Calculated properties

1. amorphous 1:3:6 indium-gallium-zinc oxide, O atom (bonded to 1 Ga and 3 Zn; 3.95 Å from the defect) at an O vacancy holding one H (charge -1; as H on metal; the missing O was bonded to 2 Ga and 2 Zn; nearest metals Ga at 1.3 Å, Zn at 1.8 Å, Zn at 2.0 Å, Zn at 3.1 Å and Ga at 3.6 Å): DFT (r2SCAN) (remark: such values missed their lab check; a learned potential made the glass; metals trap two of the electrons, and in HSE06 such forms are almost never as stable as charge +1; includes a lasting rearrangement of the glass) quadrupole coupling C_Q of ¹⁷O -2.65 MHz, field-gradient asymmetry η 0.30
2. amorphous 2:2:1 indium-gallium-zinc oxide, 28 In atoms, defect-free, quenched sample 5: LAK on r2SCAN geometries (remark: such values missed their lab check, which had only other elements; a learned potential made the glass) mean size of the quadrupole coupling C_Q of ¹¹⁵In (over all) 189 MHz, mean size of the quadrupole coupling C_Q of ¹¹⁵In (over the 16 bonded to 5 O) 208 MHz, mean size of the quadrupole coupling C_Q of ¹¹⁵In (over the 12 bonded to 6 O) 162 MHz
3. Si(001)/SiO2 interface, Si dangling bond (backed by three Si, a model of the Pb1 centre) near the interface, 0.7 Å into the Si from interface 2, Fermi level at the VBM of Si, against H2 molecules: DFT (r2SCAN) (remark: one site in one model; not checked against measurements) formation energy from the H-passivated site (charge +1) 1.54 eV, formation energy from the H-passivated site (charge 0) 1.16 eV, formation energy from the H-passivated site (charge -1) 1.85 eV
4. gas-phase abstraction Ru(C2H5)Cp(CO)2 + CH3 → Ru(CH3CH)Cp(CO)2 + CH4: r2SCAN-D4//ωB97X-D3(BJ) (remark: the same calculation in ωB97M-V missed its lab check on transition metals' reaction enthalpies) reaction enthalpy at 298 K -37.5 kJ/mol